With rev-vdW-DF2 on r2SCAN+rVV10 geometries, we obtain for one Ne atom in Al₂SiO₅ (amorphous) (at one cell's bottleneck, in a ring of 4 Al, 2 Si and 6 O atoms, centred 1.43 Å from the nearest atom of the undisturbed glass, closest contact Ne to O 2.23 Å) (remark: not checked against measurements; a learned potential made the glass; counted from a lower form of the glass) a bottleneck energy of the easiest diffusion path through the glass, relative to the most stable site of 1.98 eV.
Calculations on one NO molecule in amorphous TiSi2O6 (at one cell's bottleneck, in a ring of 2 Ti, 4 Si and 6 O atoms, centred 1.88 Å from the nearest atom of the undisturbed glass, closest contact N to O 2.46 Å) with r2SCAN+rVV10 (remark: not checked against measurements; a learned potential made the glass; the search can miss sites where the gas takes an electron or reacts; counted from a lower form of the glass) yield a bottleneck energy of the easiest diffusion path through the glass, relative to the most stable site of 1.06 eV.
Calculations on one Kr atom in hydrogenated amorphous silicon carbonitride (SiCN:H) with 21% H (modelled as Si46N32C26H28) (at one cell's bottleneck, in a ring of 10 Si, 7 C and 3 N atoms, centred 1.73 Å from the nearest atom of the undisturbed glass, closest contact Kr to H 2.34 Å) with r2SCAN+rVV10 (remark: not checked against measurements; the glass is a bond-switching model; counted from a lower form of the glass) yield a bottleneck energy of the easiest diffusion path through the glass, relative to the most stable site of 1.40 eV.
With rev-vdW-DF2 on r2SCAN+rVV10 geometries, we obtain for one Kr atom in LaAlO₃ (amorphous) (remark: not checked against measurements; a learned potential made the glass; in some cells a lower path may be missing, or the energy may include a settling of the glass, or what the saddle joins is unconfirmed, or the barrier is only a lower bound for its path, or counted from a lower form of the glass) an energy barrier for diffusion along the easiest path through the glass (highest point minus lowest-energy site, median of 5 supercells) of 2.82 eV.
With r2SCAN on r2SCAN+rVV10 geometries, we obtain for one Kr atom in amorphous HfAl2O5 (remark: not checked against measurements; a learned potential made the glass; in some cells one of the path's saddles is unconfirmed, so the barrier may be too low, or a lower path may be missing, or counted from a lower form of the glass) an energy barrier for diffusion along the easiest path through the glass (highest point minus lowest-energy site, median of 5 supercells) of 4.25 eV.
Calculations on one H2O molecule in amorphous ZnSnO3 with r2SCAN+rVV10 (remark: not checked against measurements; a learned potential made the glass; for the intact gas, which may also react with the glass; may be too low, as a cell with no path isn't counted; in some cells the energy may include a settling of the glass, or a lower site may be missing) yield a barrier to diffusion (highest point of the easiest path through the glass, relative to the lowest site, median from one cell) of 3.14 eV and a barrier to diffusion with zero-point energy (highest point of the easiest path through the glass, relative to the lowest site, median from one cell) of 3.09 eV.
With r2SCAN+rVV10, we obtain for one NO molecule in amorphous SiBCN containing 8 atomic percent hydrogen (modeled as Si₂₈B₂₄N₅₄C₈H₁₀) (at one cell's bottleneck, in a ring of 8 Si, 3 B and 11 N atoms, centred 1.95 Å from the nearest atom of the undisturbed glass, closest contact O to H 2.00 Å) (remark: not checked against measurements; the glass is a bond-switching model; the search can miss sites where the gas takes an electron or reacts; for the intact gas, which may also react with the glass; counted from a lower form of the glass) a bottleneck energy of the easiest diffusion path through the glass, relative to the most stable site of 1.19 eV.